PBE0@PBE run on aluminum sulfide in R-3c, (0001) surface, 8.2-Å-thick slab finished: computed energy band gap = 4.1 eV; vs expt.: bulk Al2S3 (wurtzite): band gap 4.1 eV (298 K)
LDA run on GaAlNAs in P3m1, (11-20) surface, 7.1-Å-thick slab finished: EA = 4.7 eV
PBEsol run on NiCdSn2 in P-3m1, (10-10) surface, 11.0 Å film finished: average nearest-neighbor distance ⟨dNN⟩ = 2.601 Å, slab thickness d between the centres of the outermost atoms = 9.578 Å, shortest interatomic distance = 2.537 Å
PW91 run on α-quartz SiO2 in P3121, (0001) surface, 5.5 Å film finished: ionization energy = 8.1 eV; vs expt.: SiO2 (amorphous): ionisation energy 9.4 eV
r2SCAN run on 211 MAX phase Nb2AlC, neutral Nb antisite on the Al site, 32-atom simulation cell finished: N(E) within ~0.4 eV of EF = 0.394 states/eV per atom
PBE run on CaMnSi in P4/nmm, (100) surface, 9.8-Å-thick slab finished: computed energy band gap = 0.0 eV
PET-OMat-S (machine-learned potential) run on rock-salt HfN in Fm-3m finished: longitudinal sound speed in the polycrystalline material = 5.628 km/s, transverse sound velocity vt of the polycrystalline aggregate = 3.138 km/s, θD^el = 458.8 K; vs expt.: Debye temperature 291 K (NaCl type, 298 K, diffraction, X-ray Debye-Waller factors)
LDA run on Al2AsN in Cm, (010) surface, 8.9-Å-thick slab (remark: doubtful: it includes the strain energy of another functional's geometry) finished: surface formation energy = 0.6 J/m²
MACE-MPA-0 (machine-learned potential) run on hexagonal diamond (carbon), substitutional N, 1 in every 48 substituted finished: ΔE_sub = 1.2 eV
PBE+D3 run on In5As4Sb in I-4m2, (100) surface, 8.8-Å-thick slab finished: EA = 3.8 eV
MACE-MPA-0 (machine-learned potential) run on PdCd3 in Pm-3m, (111) surface, 4.8 Å film finished: surface formation energy = 0.5 J/m²
r2SCAN run on Zn4Sn4SbP7 in P1 finished: effective mass of electrons = 0.09 mₑ
PBEsol run on In3AlGa2S3Se3, Bi substituting for Se in a sheet, 1 in 9 finished: electron work function = 4.9 eV
PBE run on Sn2Si3C4Ge in Cm finished: a-axis lattice constant = 11.11 Å, unit cell dimension b = 3.255 Å, lattice parameter c = 8.912 Å
vdW-DF run on AlScGaN3 in I4mm, (110) surface, 8.6 Å film finished: computed energy band gap = 1.7 eV
PBEsol run on PtNiZn2 in Pmmm, (110) surface, 8.6 Å film finished: N(E) within ~0.2 eV of EF = 0.395 states/eV per atom
PBE run on VCoSi in F-43m, (110) surface, 9.6-Å-thick slab finished: electron work function = 4.4 eV
PBE run on dinickel boride in I4/mcm, Zn substitutional on Ni, 1 in every 16 substituted finished: N(E) within ~0.4 eV of EF = 0.564 states/eV per atom
r2SCAN run on HfSnO4 in P21/c, (010) surface, 9.6 Å film finished: surface formation energy = 1.5 J/m²
PBE+D3(BJ) run on NbMoS4 in Cm finished: a-axis lattice constant = 11.84 Å, unit cell dimension b = 3.234 Å, lattice parameter c = 5.611 Å, ρ_calc = 4.966 g/cm³, average nearest-neighbor distance ⟨dNN⟩ = 2.417 Å, β angle of the conventional unit cell = 99.17 deg
r2SCAN+rVV10 run on PbSi2Ge2C5 in R3m finished: effective mass of electrons = 0.33 mₑ
PBE+D3 run on GeP, As substituting for Ge (site 3 of 3) in a sheet, 1 in 18 finished: EA = 4.4 eV
PBEsol run on ε-dititanium nitride, (100) surface, 12.4-Å-thick slab finished: computed energy band gap = 0.0 eV
LDA run on Au2O3 in Fdd2, (010) surface, 12.8 Å film finished: ionization energy = 6.9 eV